{"formula": "chalcopyrite ZnSnP2", "sg": "I-42d", "xc": "r²SCAN", "electronic permittivity by r2SCAN": 10.52, "measured": "electronic permittivity = 8.08 (chalcopyrite, 300 K)"}
{"formula": "Ba3AsP2", "sg": "P-62m", "xc": "r²SCAN+rVV10", "energy of formation [eV/atom]": -1.3}
{"formula": "NaLi2AsO4", "sg": "Pmn21", "xc": "r²SCAN", "energy of formation [eV/atom]": -2.0}
{"formula": "MnNb4S8", "sg": "P63/mmc", "case": "(0001) surface", "xc": "RPBE", "remark": "on (0001), next to Mn", "barrier to splitting adsorbed CO2 in RPBE [eV]": 1.69, "barrier to splitting gaseous CO2 in RPBE [eV]": 1.447, "energy of CO2's fragments side by side in RPBE [eV]": 1.09, "transition-state energy for splitting CO2 in RPBE [eV]": 1.45}